Computed values

2H-aluminum nitride, point defect O_N, charge 0, spin 1/2, about Cs symmetry, nucleus: Al with 4 N at 1.87 to 1.91 Å, 3.11 Å from the atom with the most spin, mean of 2 alike by DD-PBE0 on HSE06 geometries (remark: this charge is never the stable one; the isotropic part lacks core polarization) → isotropic ²⁷Al hyperfine coupling a 30.0 MHz, axial ²⁷Al hyperfine coupling b (A∥ = a + 2b) 1.33 MHz